* Cu₂CdSnS₂Se₂ (space group Fmm2, no. 42): PBEsol G_VRH 23.17 GPa, Young's modulus (Voigt–Reuss–Hill average) 62.46 GPa, Voigt-Reuss-Hill Poisson ratio ν_VRH 0.348, polycrystalline P-wave velocity 4.285 km/s, transverse sound velocity vt of the polycrystalline aggregate 2.070 km/s, θD from elastic constants 246.2 K